Calculated properties

When rhombohedral Ga₄P₂AsSb (R3m) is calculated with GFN1-xTB (tight binding), the VRH shear modulus G is 23.90 GPa, the VRH-averaged elastic modulus E is 63.53 GPa, the elastic stiffness coefficient c11 is 94.23 GPa, the elastic stiffness coefficient c12 is 54.48 GPa, the elastic stiffness coefficient c13 is 34.78 GPa and the elastic stiffness coefficient c33 is 120.5 GPa. We ran DFT (PBEsol) on rhombohedral Si₃GeO₈ (R3̄) and found that its VRH shear modulus G is 199.9 GPa, its VRH-averaged elastic modulus E is 493.3 GPa, its elastic stiffness coefficient c11 is 540.3 GPa, its elastic stiffness coefficient c12 is 159.3 GPa and its elastic stiffness coefficient c13 is 208.2 GPa.